Computed values

The (011) surface of NbPS [Immm] (ending in S over P) was studied in r²SCAN, where its work function equals 5.3 eV.

The (103) surface of GeTiY [I4/mmm] (Ge-terminated, with Y2Ti beneath) was studied in r²SCAN, where its work function equals 4.1 eV.